formula  symmetry  case  method  remark  result
Ti3CN2  P-3m1  -  SCAN  -  DOS near EF (about ±0.4 eV) 0.359 states/eV per atom
Hf3Ti2N5 (hafnium titanium nitride)  Immm  -  r2SCAN+rVV10  -  DOS near EF (about ±0.4 eV) 0.388 states/eV per atom
Co  Fm-3m  Ru_Co center, 6.25% Ru-doped  LAK  -  DOS near EF (about ±0.4 eV) 0.590 states/eV per atom; spin polarization near the Fermi level -59.64 %; total spin moment ms of the cell 30.12 μ_B; largest atomic spin magnetic moment 1.991 μ_B
TiPtS2Se2  P-3m1  Bi substituting for S, 1 in 8  GFN1-xTB (tight binding)  doubtful: it relaxed to a cell whose proportions differ from the given one's by over 8%  DOS near EF (about ±0.4 eV) 0.979 states/eV per atom
Ti2CN  P4/mmm  ε_biaxial = +1%, strain plane (001)  LDA  -  DOS near EF (about ±0.4 eV) 0.307 states/eV per atom
Si4GeC3  P-43m  Al_Si center, 25% Al-doped  PW91  doubtful: the average over energy may be far from the value at the Fermi level itself, and can even change the other way  DOS near EF (about ±0.4 eV) 0.229 states/eV per atom
In2NAs  R3m  at a (0001) biaxial strain of -2%, indices referred to the ordered structure's axes  PBE+D3  -  DOS near EF (about ±0.4 eV) 0.211 states/eV per atom
Hf4CN3  C2/m  -  PBEsol  -  DOS near EF (about ±0.4 eV) 0.258 states/eV per atom
Au5Ga  R32  neutral Au vacancy (next to 10 Au and 2 Ga), 24-atom cell  PBE  -  DOS near EF (about ±0.4 eV) 0.331 states/eV per atom
Ti2MoWS8 (titanium molybdenum tungsten sulfide)  Pm  -  r2SCAN+rVV10  -  DOS near EF (about ±0.4 eV) 0.279 states/eV per atom
Hf2Te3S3  -  Se_S center (next to 2 Hf and 2 Te) in a sheet, 16.7% Se-doped  BLYP  -  DOS near EF (about ±0.4 eV) 0.189 states/eV per atom
Pt-Cu-Al compound PtCuAl4  P4/mmm  Ag_Cu center, 1 out of 4  SCAN  -  DOS near EF (about ±0.4 eV) 0.331 states/eV per atom